Calculated properties

gas-phase reaction SiEtCl3 → SiCl3 + Et
functional: a collision-limit estimate on r²SCAN-D4//PBE0-D3(BJ)
remark: not checked against measurements
log10 of the upper limit to the high-pressure-limit rate constant (s⁻¹) at 200 °C: -18.0
log10 of the upper limit to the high-pressure-limit rate constant (s⁻¹) at 300 °C: -11.4
log10 of the upper limit to the high-pressure-limit rate constant (s⁻¹) at 400 °C: -6.8

Pb<sub>2</sub>ZrTiO<sub>6</sub> [R3m, No. 160], F-for-O substitution (F<sub>O</sub>), Wyckoff 9b, coordination shell 1 × Ti and 1 × Zr, mean distance 2.05 Å
functional: DD-RSH-CAM
remark: a further charge may be stable; this method missed its lab check
most positive stable charge state: 1 e
lower limit of the stable charge states: 0.00 e

InGaZnO<sub>4</sub> [P2/m, No. 10], N-for-O substitution (N<sub>O</sub>), ordered rows of Ga and Zn, defect charge +4, C1 point symmetry
functional: RPBE at r²SCAN's lattice
remark: further local modes may be missing
⟨d(N–O)⟩ over 2 O neighbors of the defect N: 1.373 Å

the gas-phase dissociative ionization e⁻ + CH → C + H⁺ + 2 e⁻
functional: r²SCAN-D4//ωB97X-D3(BJ)
remark: not checked against measurements
thermodynamic threshold energy at 0 K: 16.94 eV

zircon-type HfSiO<sub>4</sub>, P-for-Si substitution (P<sub>Si</sub>), spin state with total moment 1 μB for defect charge -2 and 0 μB for defect charge -3
functional: DFT-r2SCAN
remark: one charge is never the lowest (negative U); it has rearranged away from the named sites; such energies were too low in their lab check
vertical electron photoionization energy of the defect in charge state -3: 3.05 eV
vertical emission energy for recombination of a valence band hole with the defect in charge state -3: 2.94 eV

TiN [Fm-3m, No. 225], under (111)[-1-12] shear, all other stress components relaxed
functional: DFT-r2SCAN
remark: past the first instability in r2SCAN
volume strain ε<sub>V</sub> under 17.5% applied shear strain: 2.4 %
volume strain ε<sub>V</sub> under 21% applied shear strain: 3.5 %
volume strain ε<sub>V</sub> under 24.5% applied shear strain: 4.7 %
volume strain ε<sub>V</sub> under 28% applied shear strain: 6.0 %

Ni(CH2CHCH2)Cp adsorbed on Al/Ni-terminated NiAl(110) precovered with 2.1 CH2CHCH2 per nm², 0.94 nm² cell
functional: RPBE//rev-vdW-DF2
remark: the same calculation in rev-vdW-DF2 missed its lab check on clean surfaces
formation energy (against Ni(CH2CHCH2)Cp(g)): 0.39 eV
change in adsorbate binding energy from the clean surface (positive = weakened, negative = strengthened): 0.21 eV

reaction AlCl2(NC4H8)⁺(g) → AlCl2⁺(g) + NC4H8(g), ligand: pyrrolidino
functional: ωB97M-V//ωB97X-D3(BJ)
remark: not checked against measurements
ΔE of dissociation at 0 K: 3.66 eV

disordered RuO2 layer on Ru(0001), with 3.8 OH per nm² (a model of ruthenium's native oxide), reaction O-H* + HfCl4 → O-HfCl3* + HCl at a full inhibitor layer of acetylacetone (enol) (bound by Hacac + OH* → C5H7O2* + H2O; 2.5 per nm²), less one molecule per cell,, 1.57 nm² cell
functional: optB88-vdW//r²SCAN+rVV10
remark: not checked against measurements; its electronic state is in doubt; one patch of a glass that a learned potential made
reaction energy from the separated reactants to the separated products: -1.60 eV

macedonite (PbTiO<sub>3</sub>), Cr in an interstitial position (Cr<sub>i</sub>)
functional: DD-RSH-CAM
shortest Cr–O separation, defect charge +6: 1.72 Å
shortest Cr–O separation, defect charge +3: 1.89 Å
shortest Cr–O separation, defect charge +2: 1.94 Å
shortest Cr–O separation, defect charge +1: 1.94 Å
shortest Cr–O separation, defect charge 0: 1.95 Å

diamond cubic Si, O in an interstitial position paired with substitutional S (O<sub>i</sub>–S<sub>Si</sub>), charge +2, atom: O with 2 Si at 1.60 to 1.64 Å, part of the defect
functional: PBEsol ΔSCF on r²SCAN geometries
remark: such values missed their lab check; one k-point can split like atoms by about 0.3 eV
ΔE<sub>B</sub>(O 1s) relative to O_i (q = 0): 0.94 eV

strontium-doped HfO<sub>2</sub>, monoclinic P21/c polymorph, 3.12% cation-site substitution, 1.56% of O sites vacant as compensation, in-plane cell vectors of the polar phase's (111) plane scaled by 0% biaxial strain, own orientation of lowest energy, one special quasi-random Hf<sub>31</sub>SrO<sub>63</sub> cell
functional: DFT (LDA)
remark: not checked against measurements; the monoclinic phase is strongly distorted
mean static dielectric constant at fixed strain: 24.3
ε<sub>zz</sub>(0) at fixed strain, z along the film normal, long axis ≈55° and twofold axis ≈55° from z, z within its acute angle: 20.5
orientationally averaged ε<sub>∞</sub>: 4.91
smallest principal static relative permittivity, strain-clamped: 15.9
intermediate principal static κ at fixed strain: 21.8
largest principal low-frequency dielectric constant, clamped (fixed strain): 35.2